Computed values

Calculations on polar orthorhombic (Pca21) ZrO2 with Y on 6.25% of the cation sites, Gd on 6.25% of the cation sites and compensating vacancies on 3.12% of the O sites (stress-free, one quasi-random Zr28Y2Gd2O62 cell) with r2SCAN (remark: not checked against measurements; a more distorted form of the stress-free polar phase is lower) yield a cell parameter a of 5.303 Å, a unit-cell parameter b of 5.117 Å and a lattice parameter c of 5.172 Å. With r2SCAN + harmonic transition-state theory, we obtain for Si dangling-bond defect backed by Ge, O and Si, one each, near the interface of HfO₂/SiO₂ on Si₀.₇₅Ge₀.₂₅(001) strained to Si (0.6 Å into the Si0.75Ge0.25 from interface 1, the upper (001) face of Si0.75Ge0.25 against SiO2, total charge -1, reaction: Si-H → H in one of that atom's back bonds) (remark: one path at one site in one model; a carrier stays in the bands, so the reacting atoms have another charge; only H's modes are counted, with one too many at the saddle; no tunnelling; the same calculation in HSE06 missed its lab check) a KIE (kH/kD) of the forward reaction at 125 °C of 1.3 and a KIE (kH/kD) of the forward reaction at 400 °C of 1.2. With PBEsol + defect scattering theory, we obtain for a hydrogen interstitial (Hᵢ) in niobium disilicide (space group #180) (remark: not checked against measurements) a direction-averaged residual resistivity per atomic percent in the dilute limit of 3.10 μΩ cm per at.%. With PBEsol, we obtain for aluminum and gadolinium co-doped monoclinic ZrO₂ (P21/c) on 6.25% and 6.25% of cation sites respectively, with 3.12% of O sites vacant for charge compensation (no applied stress, one SQS realization with cell contents Zr₂₈Al₂Gd₂O₆₂) (remark: not checked against measurements) an ε∞ (mean) of 5.09. With ωB97M-V//ωB97X-D3(BJ), we obtain for gaseous SnCl2(OEt)⁺ (cation of: dichloro(ethoxo)tin) (remark: the ion is at best metastable) a spin multiplicity of the ground state of 1. Calculations on CCCHCHCHO adsorbed on the Cu (111) facet with optB88-vdW//rev-vdW-DF2 (remark: the same calculation in rev-vdW-DF2 missed its lab check) yield a ΔEf (vs. CH₄(g), H₂O(g), H₂(g)) of 7.78 eV. With ωB97M-V//r2SCAN+rVV10 with a CCSD(T) cluster correction, we obtain for the etch step (*O)2Si(OH)2 + HF(g) → (*O)2SiF(OH) + H2O(g) (HF replacing OH) on amorphous SiO₂ with an OH coverage of 4.1 nm⁻² (reactant-state bonds at one Si centre: r(Si–O) = 1.60/1.63/1.64/1.64 Å, cell area = 1.45 nm²) (remark: not checked against measurements; one patch of a glass that a learned potential made; one site of one small amorphous model; the surface is metastable, as it has a lower form) an initial-state adsorption energy E_ads (negative values indicate binding) of -0.52 eV, an overall reaction energy, separated reactants to separated products of -0.24 eV, an energy of the adsorbed products relative to the separated reactants, before desorption of -0.38 eV and an energy change on desorption of the gaseous product of 0.14 eV. Calculations on Ti(cyclo[CCHCHCHCH])Cp adsorbed on Si-terminated C54-TiSi2(111) with rev-vdW-DF2 (remark: this method missed its lab check) yield an energy of formation from Ti(s), CH₄(g) and H₂(g) of 8.81 eV. Calculations on an O atom (bonded to 3 In and 1 Zn; 3.18 Å from the defect) at an O vacancy (charge 0; the missing O was bonded to 1 In and 2 Ga; nearest metals Ga at 1.5 Å, In at 1.7 Å, Ga at 2.9 Å, In at 3.0 Å and Zn at 3.2 Å) in amorphous In-Ga-Zn-O (In:Ga:Zn = 4:2:3) with r2SCAN (remark: such values missed their lab check; a learned potential made the glass) yield an oxygen-17 quadrupolar coupling C_Q of -2.55 MHz and an asymmetry parameter of the nuclear quadrupole interaction of 0.73. With DD-r2SCAN, we obtain for substitutional indium on the silicon site (In(Si)) in 4H-carborundum (lowest-energy structure taken separately for each charge) (remark: not checked against measurements) a relaxation volume in charge state -1 with the Fermi level at the valence band maximum of 10.7 Å3, an Ω_rel for q = -1 with EF at the conduction-band minimum of 10.2 Å3, a dΔE_f/dε for (001) in-plane biaxial strain (positive in tension), q = -1, εF = 0 at the VBM of -253 meV/% and a first derivative of the defect formation energy with respect to tensile strain, [100] uniaxial stress, q = -1, Fermi level pinned at the top of the valence band of -101 meV/%. Calculations on the gas-phase reaction Sb(NHtBu)3 → Sb(NH2)(NHtBu)2 + Me2C=CH2 with ωB97M-V//PBE0-D3(BJ) (remark: not checked against measurements) yield a reaction enthalpy ΔHr at T = 298 K of 62.4 kJ mol⁻¹, a ΔrG (298 K, 1 bar) of 5 kJ mol⁻¹, a ΔrG (500 K, 1 bar) of -37 kJ mol⁻¹ and a ΔrG (700 K, 1 bar) of -78 kJ mol⁻¹. With rev-vdW-DF2//r2SCAN+rVV10, we obtain for the etch step *Hf + *OH + HF(g) + H2O(g) → *Hf-F + H2O(g) + H2O(g) (HF turning OH into H2O, with H2O as the proton's relay) on hydroxylated monoclinic HfO₂ (001) slab, 7.6 bridging OH per nm² (cell area 1.06 nm²) (remark: not checked against measurements; a better way to the gas may need less) a total desorption energy of both volatile products of 1.67 eV.